Calculations on Al7P2As5 in R3m with PBE yield an atomic volume of 23 Å³ per atom.